Computed values

SrSc2FeO6 (space group R-3, #148)
functional: LDA
net magnetization: 0.20 μB per atom

Ti4Ru2Fe4Ir2Zn3Ga (space group Fmm2), at 4 GPa
functional: r²SCAN
net magnetization: 0.33 μB per atom